First-principles data

When SnSiO3 in R3m is calculated with r²SCAN+SOC, the computed band gap Eg is 1.53 eV. We ran HSE06@PBE on Mo2MgCaN6 in P1, #1 (biaxial ε∥ = -2%, (010) plane) and found that its computed band gap Eg is 1.06 eV. When CaRhCoP2 in I-4m2 (at 16 GPa) is calculated with r²SCAN-L, the density of electronic states g(E) within roughly 0.2 eV on either side of the Fermi level is 0.482 states/eV per atom, the spin polarization near the Fermi level is 21.30 % and the highest spin magnetic moment among all atomic sites is 0.536 Bohr magnetons. When OsNb3 in P4/mmm, #123 is calculated with PBEsol+DMFT, the max. long-lived d moment (PM state) is 0.070 Bohr magnetons, the maximum instantaneous local moment of a d shell is 1.716 Bohr magnetons and the quasiparticle mass renormalisation is 1.070. We ran DFT-PBEsol on NiCu2Ir5 in R-3m, #166 and found that its mass per unit volume is 18.15 g/cm^3, its nearest-neighbor distance averaged over all atoms is 2.520 angstrom, its lattice parameter a is 4.199 angstrom, its c-axis lattice parameter is 20.61 angstrom and its mean radius of the first coordination shell around the iridium site is 2.692 angstrom. We ran SevenNet-0 (machine-learned potential) on Ca5Au4Mg in P4/mmm (+2.4% uniaxial strain along [001]) and found that its average volume per atom is 25.9 Å³/atom. Measurements on SnMn2 (P63/mmc) find a saturation moment per atom of 0.9 μB. When SnMn2 in P-62m, #189 (AFM, alternating (0001) planes) is calculated with DFT (r2SCAN), the magnetization M is 0.04 Bohr magnetons per atom. When a 2D sheet of NbSe2Cl2 (uniaxial strain of -2% in the sheet plane, transverse to the shortest primitive vector) is calculated with DFT-PBEsol, the electron effective mass is 1.34 m_0. When Zr4N4BrClI2 in Aem2 is calculated with SOGGA, the reciprocal of the direction-averaged inverse hole effective mass is 0.734 m_0. We ran hybrid DFT (HSE06) on PtVTa5Sb in Pmm2, #25 and found that its heat of formation is -0.33 eV/atom. When Mo5Hf in Cmmm, #65 (with the lattice vectors of TiMo5) is calculated with DFT (r2SCAN), the density of electronic states g(E) within roughly 0.2 eV on either side of the Fermi level is 0.428 states/eV per atom, the G_VRH is 118.9 GPa, the isotropic Young's modulus in the Voigt–Reuss–Hill (VRH) scheme is 312.8 GPa, the νH is 0.315, the polycrystalline longitudinal elastic wave velocity vl is 6.144 km s⁻¹ and the polycrystalline transverse sound velocity is 3.191 km s⁻¹. When Ag3Pt3Ru2 in Pmm2, #25 is calculated with DFT-PBEsol, the average volume per atom is 15.2 Å³/atom. We ran SCAN+rVV10 on GaBiTeO6 in P312, #149 and found that its average volume per atom is 12.7 Å³/atom. We ran DFT-PBEsol on LaInBi2 in P6/mmm (on the lattice of LaGaBi2) (remark: doubtful) and found that its density of electronic states g(E) within roughly 0.4 eV on either side of the Fermi level is 0.266 states/eV per atom. When Li3AsS3Te in R3m is calculated with DFT (r2SCAN), the average volume per atom is 29.1 Å³/atom. When AuPd4NiSn2 in Amm2 is calculated with MACE-MPA-0 (machine-learned potential), the heat of formation is -0.34 eV/atom.